DFT results

amorphous In-Zn oxide (In:Zn = 2:1), Zn atom (bonded to 4 O; 3.73 Å from the defect) at an O vacancy (charge +2; the missing O was bonded to 2 In and 1 Zn; nearest metals In at 2.1 Å, Zn at 2.4 Å, In at 3.0 Å, Zn at 3.0 Å and In at 3.2 Å) by r²SCAN (remark: not checked against measurements; a learned potential made the glass; includes a lasting rearrangement of the glass; without the cell's charged background, about 0.2 eV higher per unit of positive charge; with the core hole its sign may differ) -> Zn 1s BE shift (initial state only) vs. mean Zn BE of the defect-free film 0.11 eV, Zn 1s binding energy shift in the initial-state approximation, relative to the same atom without the defect -0.06 eV
C interstitial at the asymmetric Σ27 (1 -4 1)/(-11 -4 5) grain boundary in bcc W (θ = 35.4°), site ranked 70 of 77 from the most stable by a learned potential, 0.78 solute atoms per nm² by r²SCAN -> min. C-W interatomic distance, d_min 1.94 Å, q_Bader(C solute) -1.74 e, Voronoi volume of the carbon solute atom 9.4 Å3
bare (111)-oriented platinum surface, ordered monolayer of the sulfonic acid C8H18O3S (R-SO3H → RSO3* + ½ H2, R = octyl), 5 molecules per nm², 1 per cell by rev-vdW-DF2 (remark: not checked against measurements) -> surface work function prior to functionalisation 5.98 eV
Si(OH)2-Si bond along an edge of a ten-atom silicon cage with H caps, as on Si(100), under aqueous H2O2/F⁻ oxidation, 3 further explicit waters, etchant at 1 mol/L, its parts already together, an alternative to the lowest path found, multistep oxidation by r2SCAN-D4/SMD//B3LYP-D4 (remark: this method missed its lab check) -> free energy of activation ΔG_act (25 °C, max. rise from reactants or any prior minimum) 52.4 kJ/mol
amorphous-phase As2Se3, one Ar atom, at one cell's bottleneck, centred 1.71 Å from the nearest atom of the undisturbed glass, closest contact Ar to As 3.07 Å, at the transition state by r2SCAN+rVV10 (remark: a learned potential made the glass; a lower path may be missing; the top is approximate, as no saddle converged) -> net Bader charge of the argon atom -0.03 e, largest single-atom displacement of the glass network 2.16 Å, distortion energy of the glass matrix 0.84 eV
interstitial Bi in amorphous ZrB2, relaxed from the largest voids, mean over sites by PBEsol on r2SCAN geometries (remark: the same calculation in r2SCAN missed its lab check; a learned potential made the glass; some hops end in hardly any well; single hops understate the barrier to diffusion) -> lowest hopping barrier (single jump) 3.43 eV, saddle-point energy of the lowest-barrier hop relative to bulk Bi 6.23 eV
selenium-substituted Zn0.67Mg0.33O in the layered hexagonal structure held planar, with 2.08% of anion sites occupied by Se, stress-free, one quasi-random Zn32Mg16O47Se cell by r2SCAN+rVV10 (remark: not checked against measurements) -> a-axis lattice constant 3.450 Å, lattice constant c 4.393 Å
parallel-aligned BN homobilayer undergoing in-plane interlayer translation from Ab Bc to Ab Ca registry, at -1% biaxial strain, sites lettered from the bottom, anions in capitals by optB86b-vdW (remark: not checked against measurements; this method probably binds layers somewhat too strongly) -> binding energy between the layers 24.36 meV Å⁻², interlayer slip barrier 4.22 meV per unit cell, energy barrier per unit area for interlayer sliding 0.788 meV Å⁻²
amorphous-phase TeO2, reaction Te-O + HF → Te-F + H-O of one molecule with one Te-O bond, at one 2.22 Å bond picked for a low transition state, with the attacked Te bonded to 4 O, and the leaving O to 2 Te at an angle of 132° to the bond by PBE0-D3(BJ) on r2SCAN+rVV10 geometries (remark: a learned potential made the glass; the molecule splits at another bond first) -> computed zone-centre energy gap of the cell at the product geometry 4.64 eV
the reaction MoO2(acac)2* → MoO(acac)2* + O* on Mo(321) precovered with 1.2 acac per nm², 1.67 nm² cell, acac: acetylacetonate by RPBE//rev-vdW-DF2 (remark: the saddle has no imaginary mode on a rigid slab; the clean surface was searched harder than the layer; it binds differently on the clean surface; the top lies below the separated reactants or products) -> transition-state energy relative to that on the clean surface, both referenced to the gas phase 0.44 eV
interstitial Na in amorphous W50Si20N30, relaxed from the largest voids, mean over sites by RPBE on r2SCAN geometries (remark: the same calculation in r2SCAN missed its lab check; a learned potential made the glass; the glass settled further at some sites; single hops understate the barrier to diffusion) -> lowest hopping barrier (single jump) 1.92 eV, saddle-point energy of the lowest-barrier hop relative to bulk Na 2.66 eV
gaseous Mg(OiPr)2⁺, doublet, cation of: diisopropoxomagnesium by ωB97X-D3(BJ) -> shortest Mg–O bond length (central atom to ligand) 1.724 Å, longest center-to-ligand Mg–O distance 1.928 Å, O–Mg–O valence angle 174 degrees
fluorinated monoclinic HfO2(001), with 7.6 bridging F per nm², Si atom (bonded to N and 3 C) of intact adsorbed SiMe3(NMe2), coverage 0.95 per nm² by r2SCAN on r2SCAN+rVV10 geometries (remark: one of several forms of this termination; the surface is metastable, as it has a lower form) -> ground-state Bader charge of Si 2.84 e, Bader charge on core-ionised Si, counting the hole's positive charge 2.00 e, extra electrons in the adsorbate's Bader volumes with the core hole relative to the ground state (overestimate of charge transfer) 0.10
free-standing Hf0.5Zr0.5O2 slab (parent phase: tetragonal P42/nmc, orientation: (112), cation layers: 8), indexed on a 3.6 × 3.6 × 5.2 Å cell, Hf and Zr in alternate planes, at -1.5% biaxial strain, bare by HSE06 on r2SCAN+rVV10 geometries (remark: this method missed its lab check; the k-mesh can miss a band edge) -> mean bulk-based ionization potential (IP) of the top and bottom surfaces 8.02 eV
fluorinated C-type In2O3(111), 10.1 F per nm², etch step *InF4 + HCl(g) → *InF4-Cl + H (on 1 F) (HCl splitting its H-Cl bond), 1.78 nm² cell by r2SCAN+rVV10 (remark: not checked against measurements; other bonds change too; the product isn't quite the equation's; the surface has many forms, and lower ones may exist) -> E(product) − E(separated reactants) -0.77 eV
Ge, complex of a substitutional arsenic atom and a substitutional silicon atom, at the measured lattice, charge +1, C3v symmetry, local vibrational mode: the 2nd highest of 2, mainly a stretch of As-Si by r²SCAN -> fractional contribution of the defect's silicon atom to the kinetic energy of the mode 0.78, normalized kinetic energy distribution (KED) weight in the mode for a neighboring As atom 2.44 Å away from the defect's Si 0.12, mode KE fraction on one Ge at 2.41 Å from defect Si (max. of 3 values) 0.03, kinetic energy fraction of the mode localized on the 2nd largest contributor of the 3 Ge neighbors at 2.41 Å from the defect Si 0.03, squared amplitude of the normalised mass-weighted eigenvector on a Ge atom 2.41 Å from the defect Si, 3rd largest of 3 such values 0.03, angle of the mode eigenvector to a ⟨111⟩ axis at the defect's silicon atom 0 degrees